molybdenum (space group Im-3m), ordered Be-for-Mo substitution (1 per 16 Mo sites), Mo15Be cell in Pm-3m, no net charge by RPBE -> mean lattice constant a (of the host's cell) 3.154 Å
elemental silicon (space group Fd-3m), ordered Te-for-Si substitution (1 per 16 Si sites), Si15Te (R3m), uncharged cell by RPBE (remark: a metastable form, as the cell has a lower one with no load) -> mean lattice constant a (of the host's cell) 5.556 Å, mean cell angle α (of the host's cell) 89.41 degrees, mean cell angle β (of the host's cell) 89.41 degrees, mean cell angle γ (of the host's cell) 89.41 degrees